Simulation summary

According to HSE06, a C atom (bonded to 4 Si at 1.82 to 1.87 Å; 2.6 Å from the defect's centre; 1.5 Å into the 4H-SiC from the interface at the Si face (0001) of 4H-SiC) at a C dangling bond (backed by three Si, a C adatom on the hollow site) (charge 0; spin moment 1 μB; 0.4 Å into the amorphous SiO2 from the interface at the Si face (0001) of 4H-SiC) in a stack of SiO2 on the polar planes of SiC (4H polytype, model 3) (remark: one small model of the interface) has an intrinsic-atomic-orbital (IAO) charge of C (ground state) of -1.11 e.